DFT results

According to MS-B86bl, neutral Se on the Sn site in a sheet of palladium tin selenide (PdSnSe$_{4}$) (36-atom supercell) has a calculated widest gap near the Fermi level of 0.828 eV and a calculated gap between filled and empty levels of 0.828 eV.
At the TM level, Ca on the Mg site (next to 4 Pt and 4 Rh) in trigonal Mg$_{3}$RhPt$_{2}$ intermetallic (#164) (sublattice concentration 1/24) (remark: doubtful: it includes the strain energy of another functional's geometry) shows a substitution energy of 1.01 eV.